Formula  Space group  System  Method  Bulk modulus [GPa]  expt.
S1 Se5 Si1 Sn2  P3m1  -  rVV10  36  -
Y3SnN  Pm-3m  -  SevenNet-l3i5 (machine-learned potential)  85  -
CTi2  P-3m1  on the lattice of CV2  SevenNet-0 (machine-learned potential)  358  -
Li2NbF6  P-31m  -  PBEsol  60  -
B6 Cr1 Nb1 Ta4  P2/m  -  PET-OMat-S (machine-learned potential)  246  -
hcp Y  -  -  MACE-MPA-0 (machine-learned potential)  43  bulk modulus 40 GPa (hcp, equation of state fit)
rhombohedral Gd6UO12  -  -  MACE-MPA-0 (machine-learned potential)  133  -
Pt1 Rh4 Si2  R-3m  -  PBEsol  226  -
F6 Mg2 Pb1  P-31m  -  HSE06  73  -
BaScO6I  P312  -  SevenNet-0 (machine-learned potential)  68  -
Fe1 Lu1 O6 Sr2  Fm-3m  -  r2SCAN  161  -
F2 In1 Mo1 O1  P4/mmm  -  SevenNet-l3i5 (machine-learned potential)  115  -